DFT results

PBE0-D3(BJ) gives the gas-phase reaction Ge(Me-amd)2 + H2O → Ge(OH)(Me-amd) + HMe-amd (Me-amd: N,N'-dimethylacetamidinato) a magnitude of the transition state's imaginary frequency of 83 cm-1, a O-H distance in the transition state (breaking bond) of 0.976 Å, a Ge-N distance in the transition state (breaking bond) of 2.666 Å, a N-H distance in the transition state (forming bond) of 1.883 Å and a Ge-O distance in the transition state (forming bond) of 3.063 Å.
PBE0-D3(BJ) gives the gas-phase reaction SiH3(iBu) → SiH4 + Me2C=CH2 a magnitude of the transition state's imaginary frequency of 866 cm-1, a C-H distance in the transition state (breaking bond) of 1.772 Å, a Si-C distance in the transition state (breaking bond) of 2.071 Å and a Si-H distance in the transition state (forming bond) of 1.575 Å.
PBE0-D3(BJ) gives the gas-phase reaction TiCp(OMe)3 → TiCpH(OMe)2 + HCHO a magnitude of the transition state's imaginary frequency of 224 cm-1, a C-H distance in the transition state (breaking bond) of 1.582 Å, a Ti-O distance in the transition state (breaking bond) of 2.883 Å and a Ti-H distance in the transition state (forming bond) of 1.760 Å.
PBE0-D3(BJ) predicts that the gas-phase reaction GaH2(OiPr) → GaH3 + Me2CO has a magnitude of the transition state's imaginary frequency of 551 cm-1, a C-H distance in the transition state (breaking bond) of 1.775 Å, a Ga-O distance in the transition state (breaking bond) of 2.022 Å and a Ga-H distance in the transition state (forming bond) of 1.657 Å.